Calculated properties

compound & space group & case & method & remark & result \\
\hline
Ga$_{3}$Al$_{2}$P$_{3}$Sb$_{2}$(11$\bar{2}$0) slab & R3m & t$_{film}$ = 8.1 Å & DFT-r2SCAN & - & ⟨d$_{NN}$⟩ 2.401 Å; slab thickness between the outermost nuclei 7.245 Å; minimum distance between any two atoms 2.317 Å \\
A-type La$_{2}$O$_{3}$ & - & Er$_{La}$ center, 1 of 18 replaced & DFT-PBEsol & - & ΔE$_{sub}$ 0.52 eV \\
NbVMo$_{2}$ & Fm$\bar{3}$m & - & PET-MAD-S 1.6 (machine-learned potential) & - & cell volume per atom 15.8 Å^3/atom \\
Pt$_{3}$NiAl$_{5}$ & P3m1 & Al$_{Ni}$[0] center, 36-site supercell, all Δμ = 0 relative to the elemental phases & DFT-PBEsol & doubtful & defect formation energy -1.66 eV \\
SnTe$_{2}$(0001) slab & P$\bar{3}$m1 & t$_{film}$ = 11.4 Å & DFT-HSE06 & - & vacuum work function 5.07 eV \\
RhNbO$_{4}$(001) slab & P2/c & t$_{film}$ = 12.8 Å & DFT-r2SCAN & - & E$_{surf}$ 1.62 J m-2 \\
Zr5C4N & C2/m & neutral Zr vacancy (site 3 of 3), 30-atom cell & r2SCAN+D3(BJ) & - & DOS within ~0.4 eV of E$_{F}$ 0.259 states/eV per atom \\
Hf$_{2}$ZrTaS$_{8}$ & C2/m & - & r2SCAN+D3(BJ) & - & mean interlayer spacing ⟨d⟩ 5.874 Å \\